Sc2Zr2O7 in C2/m by r2SCAN -> density 3.96 g/cm³
Nd3CoGaS7 in P6_3 by r2SCAN -> density 4.95 g/cm³
BaSrMnTe3 in Cmcm by r2SCAN+rVV10 (remark: elastically unstable) -> density 5.16 g/cm³
Sr(ClO3)2 (strontium chlorate) in Fdd2 by r2SCAN -> density 3.11 g/cm³; vs measured: density 3.15 g/cm³ (288 to 298 K)
CaMn3O6 in Cmc2_1 by r2SCAN+U -> density 4.35 g/cm³
Ag2TeF6 in P4_2/mnm by r2SCAN -> density 4.92 g/cm³
ScGa5Al in P4/mmm by r2SCAN -> density 5.49 g/cm³
Ce3CCl5 in C2/c by r2SCAN+U -> density 4.19 g/cm³
Sb3TeSe6 in P2_1/m by r2SCAN+rVV10 -> density 5.45 g/cm³